First-principles data

Within Boltzmann equation in PET-OMat, on a structure that the potential relaxed and DFT didn't, Cs₂UO₄ (cesium uranate) (I4/mmm, tetragonal) (temperature: 300) is found to have a MLIP-BTE fraction of phonon thermal conductivity arising from intermode tunneling at 300 K of 6 %, a proportion of heat-carrying phonon scattering due to 4-phonon interactions at 300 K (Peierls-Boltzmann equation, machine-learning force field) of 12 % and a thermal-conductivity-weighted median phonon mean free path at 300 K from the BTE with a machine-learning interatomic potential of 10.2 nm.

Within Boltzmann equation in PET-MAD, on a structure that the potential relaxed and DFT didn't, Sr₂HgTeO₆ (P2₁/c, monoclinic) (temperature: 300) is found to have a MLIP-BTE fraction of phonon thermal conductivity arising from intermode tunneling at 300 K of 18 %, a proportion of heat-carrying phonon scattering due to 4-phonon interactions at 300 K (Peierls-Boltzmann equation, machine-learning force field) of 8 % and a thermal-conductivity-weighted median phonon mean free path at 300 K from the BTE with a machine-learning interatomic potential of 9.4 nm.

Within Boltzmann equation in PET-MAD, on a structure that the potential relaxed and DFT didn't, LaInS3 (Pnma) (temperature: 300) is found to have a MLIP-BTE fraction of phonon thermal conductivity arising from intermode tunneling at 300 K of 16 %, a proportion of heat-carrying phonon scattering due to 4-phonon interactions at 300 K (Peierls-Boltzmann equation, machine-learning force field) of 5 % and a thermal-conductivity-weighted median phonon mean free path at 300 K from the BTE with a machine-learning interatomic potential of 13.5 nm.

LaCoTeO₆ (P312, trigonal) (temperature: 300) was studied in Boltzmann equation in PET-OMat, on a structure that the potential relaxed and DFT didn't, where its MLIP-BTE fraction of phonon thermal conductivity arising from intermode tunneling at 300 K equals 2 %, its proportion of heat-carrying phonon scattering due to 4-phonon interactions at 300 K (Peierls-Boltzmann equation, machine-learning force field) equals 5 % and its thermal-conductivity-weighted median phonon mean free path at 300 K from the BTE with a machine-learning interatomic potential equals 24.8 nm.

Within Boltzmann equation in PET-MAD, on a structure that the potential relaxed and DFT didn't, Y2SO6 (C2/c) (temperature: 300) is found to have a MLIP-BTE fraction of phonon thermal conductivity arising from intermode tunneling at 300 K of 8 %, a proportion of heat-carrying phonon scattering due to 4-phonon interactions at 300 K (Peierls-Boltzmann equation, machine-learning force field) of 7 % and a thermal-conductivity-weighted median phonon mean free path at 300 K from the BTE with a machine-learning interatomic potential of 9.2 nm.

Na2TlLuO4 (P2/c) (temperature: 300) was studied in Boltzmann equation in PET-MAD, on a structure that the potential relaxed and DFT didn't, where its MLIP-BTE fraction of phonon thermal conductivity arising from intermode tunneling at 300 K equals 12 %, its proportion of heat-carrying phonon scattering due to 4-phonon interactions at 300 K (Peierls-Boltzmann equation, machine-learning force field) equals 11 % and its thermal-conductivity-weighted median phonon mean free path at 300 K from the BTE with a machine-learning interatomic potential equals 22.0 nm.

Within Boltzmann equation in PET-MAD, on a structure that the potential relaxed and DFT didn't, PON (phosphorus oxynitride) (P4₁, tetragonal) (temperature: 300) is found to have a MLIP-BTE fraction of phonon thermal conductivity arising from intermode tunneling at 300 K of 3 %, a proportion of heat-carrying phonon scattering due to 4-phonon interactions at 300 K (Peierls-Boltzmann equation, machine-learning force field) of 16 % and a thermal-conductivity-weighted median phonon mean free path at 300 K from the BTE with a machine-learning interatomic potential of 18.6 nm.

Within Boltzmann equation in PET-MAD, on a structure that the potential relaxed and DFT didn't, OsSbP (Pmn21) (temperature: 300) is found to have a MLIP-BTE fraction of phonon thermal conductivity arising from intermode tunneling at 300 K of 0.0 %, a proportion of heat-carrying phonon scattering due to 4-phonon interactions at 300 K (Peierls-Boltzmann equation, machine-learning force field) of 6 % and a thermal-conductivity-weighted median phonon mean free path at 300 K from the BTE with a machine-learning interatomic potential of 105.2 nm.